{"formula": "vacuum-separated Hf0.5Zr0.5O2 (101) slab containing 8 cation planes and constructed from the non-centrosymmetric orthorhombic structure (space group Pca2_1)", "case": "polar axis: c, ordering: alternate Hf and Zr planes, adsorbate loading per face: 1 NH3 per 37 Å²", "xc": "r²SCAN+rVV10", "remark": "not checked against measurements; it may have no barrier to the lower form; sensitive to the arrangement of H; only metastable; the k-mesh can miss a band edge", "IE (positive polar face) [eV]": 4.06, "ionization potential (IP) of the negative polar face [eV]": 5.95, "electron affinity (EA) on the face with positive polarisation charge [eV]": 1.50, "Eea (negatively polarised face) [eV]": 3.39, "calculated bandgap energy (counting any surface states) [eV]": 2.56}